Calculated properties

RPBE predicts that Cu migration along the hcp Ru (11-24)[1-100] symmetric tilt GB (remark: the same calculation in r2SCAN missed its lab check) has an activation energy Q for diffusion parallel to [1-100], incl. any defect formation of 2.57 eV, an activation energy Q for diffusion parallel to [22-4-3], incl. any defect formation of 2.31 eV, a change in diffusion activation energy from bulk to boundary (direction of lowest activation energy) of -2.13 eV and a segregation-corrected activation energy difference, Qgb + E_seg − Q_bulk (easiest direction) of -2.72 eV. HSE06 (partly with r²SCAN force constants) + T-matrix and Boltzmann transport gives substitutional arsenic on the nitrogen site (As_N) in c-BN (neutral, defect concentration 1 × 10²⁰ cm⁻³) (remark: the same calculation in r2SCAN missed its lab check) a suppression of the phonon thermal conductivity at 300 K of 60 % and an added lattice thermal resistivity Δ(1/κL) at 300 K of 1.7 m K/kW. optB88-vdW//r²SCAN+rVV10 gives an inhibitor layer of (dimethylamino)dimethyl(octyl)silane (bound by SiMe2(nOct)(NMe2) → SiC12H28N* + ½ H2) on bare Mo(110) (1.54 nm² cell) (remark: r2SCAN+rVV10 missed its lab check on layers' densities and losses) an areal density at saturation (limit: no sites left, or further molecules bound more than 1.7 eV less strongly than the first) of 2.6 molecules per nm². HSE06 on r²SCAN+rVV10 geometries gives Mg/Hf co-substituted wurtzite GaN with cation-site fractions of 4.17% Mg and 4.17% Hf (zero external stress, single Ga44Mg2Hf2N48 SQS cell, concerted ferroelectric switching via layered hexagonal geometry) a theoretical bandgap energy (at the transition state) of 2.7 eV. r2SCAN predicts that an O atom (bonded to 2 Ga and 1 Zn; 2.80 Å from the defect) at interstitial H (charge -1; as a hydroxyl; nearest metals Ga at 2.4 Å, Zn at 2.5 Å, Zn at 2.5 Å, Ga at 2.8 Å and In at 3.0 Å) in amorphous mixed oxide of indium, gallium and zinc in the atomic proportions 1:4:1 (remark: such values missed their lab check; a learned potential made the glass; it may ionize in a larger cell; metals trap two of the electrons, and in HSE06 such forms are almost never as stable as charge +1) has a ¹⁷O quadrupolar coupling constant C_Q of 5.83 MHz and an asymmetry parameter of the nuclear quadrupole interaction of 0.48. harmonic transition-state theory on RPBE//rev-vdW-DF2 gives the reaction BNB* → BN* + B* on Ir(111) a base-10 logarithm of the forward reaction rate constant in s⁻¹ at 200 °C of -4.5, a base-10 logarithm of the forward reaction rate constant in s⁻¹ at 300 °C of -1.5, a base-10 logarithm of the forward reaction rate constant in s⁻¹ at 400 °C of 0.7 and a log10 of the reverse rate constant in s⁻¹ at 300 °C, per site at unit coverages of 7.6. CCSD(T)//ωB97X-D3(BJ) gives the gas-phase electron-impact dissociative ionization e + GeH2I2 → GeHI2⁺ + H + 2e (remark: not checked against measurements) a thermochemical threshold at 0 K of 10.82 eV. r²SCAN with semicore states gives an In atom (bonded to 5 O at 2.05 to 2.23 Å) in amorphous mixed oxide of indium, gallium and zinc in the atomic proportions 10:1:1 (non-defective cell, melt-quench realization 4) (remark: such values missed their lab check, which had only other elements; a learned potential made the glass) an indium-115 quadrupolar coupling C_Q of 141 MHz.